formula  symmetry  case  theory  energy relative to the unstrained cell [meV/atom]  mean in-plane stress, positive in tension [GPa]
rhombohedral PtCoO₂  No. 166  (10-10) biaxial strain, ε = +1.5%  PET-OMat-S (machine-learned potential)  6.783  6.787